Formula  Symmetry  Functional  Electrons per atom (filled shells, Mo 4d)  Band centre from the valence band top (filled shells, Mo 4d) [eV]  Electrons per atom (filled shells, O 2p)  Band centre from the valence band top (filled shells, O 2p) [eV]
Sr3MoO6  P1, no. 1  r2SCAN  3.3  -3.97  5.1  -1.76